Calculated properties

Calculations on the reaction [C4H7O2]* + Mo(CO)6 → [C4H7O2]Mo(CO)5* + CO at a full inhibitor layer of butanoic acid (bound by nPrCOOH + OH* → C4H7O2* + H2O; 3.4 per nm²) on amorphous SiO₂ with 4.1×10¹⁴ OH/cm² (1.45 nm² surface unit cell, gas-phase pressure of 10 Pa) with transition-state theory on HSE06-D3(BJ)//r2SCAN+rVV10 (remark: not checked against measurements; an unconfirmed saddle; one patch of a glass that a learned potential made; the separated products may be too high; the slab has a lower form; with estimated vibrations) yield a log10 of the net rate per site in s⁻¹, ignoring competing reactions (150 °C) of -6.0, a log10 of the net rate per site in s⁻¹, ignoring competing reactions (250 °C) of -4.8 and a log10 of the net rate per site in s⁻¹, ignoring competing reactions (350 °C) of -4.0.